DFT results

Within PBEsol, VZr₂HfO₈ in P4̄m2 is found to have a theoretical band gap of 0.00 eV.
NiPt₂Ti₃Ge₃ in I4̄m2 (+2.4% (001) biaxial strain) was studied in GW (G0W0 from PBEsol), where its theoretical band gap equals 0.84 eV.